Calculated properties

r2SCAN meta-GGA run on TaW5 [#65] finished: bulk modulus B_0 = 300 GPa
r2SCAN meta-GGA run on Zn2InPN4 [#31] finished: bulk modulus B_0 = 180 GPa
r2SCAN meta-GGA run on CaNiGe2 [Cmcm] finished: bulk modulus B_0 = 85 GPa
r2SCAN meta-GGA run on Ir3Ge2 [Cmcm] finished: bulk modulus B_0 = 249 GPa
r2SCAN meta-GGA run on Fe13Ge3 [#221] finished: bulk modulus B_0 = 148 GPa
r2SCAN+rVV10 run on Ag3SnTe4 [#121] finished: bulk modulus B_0 = 47 GPa
r2SCAN meta-GGA run on Cr5Ga [#65] finished: bulk modulus B_0 = 111 GPa
r2SCAN+rVV10 run on HfTiCN [R3m] finished: bulk modulus B_0 = 268 GPa